crystal  symmetry  system  theory  remark  result
monoclinic Cr3VZr4Ge4  C2/m  -  PBEsol  doubtful: the cell and its end members may not have kept one structure  alloy formation enthalpy from the I4/mmm parent compounds ZrVGe and ZrCrGe -3.948 meV per atom
tetragonal Al4InSb5  I-4m2  -0.8% biaxial strain in the (001) plane  r2SCAN  -  lowest zone-centre optic mode frequency (negative when imaginary) 42.45 cm-1; average high-frequency dielectric constant 10.86; orientationally averaged refractive index in the long-wavelength limit 3.295
pyrite-type GeN2  Pa-3  at 10 GPa  r2SCAN  -  theoretical bandgap energy 3.34 eV
monoclinic CsHSe  P2_1/m  -  PBEsol  -  average volume per atom 32.3 A^3/atom